Computed values

At the DFT-r2SCAN level, a Nb₅B₆(021) slab in No. 65 (Nb-terminated, with Nb and B beneath) shows a workfunction of 3.4 eV.

At the DFT-r2SCAN level, the (01-12) surface of CaMg2Ag2Sn2 in R-3m (ending in half a plane of Ca over Ag) shows a workfunction of 3.3 eV.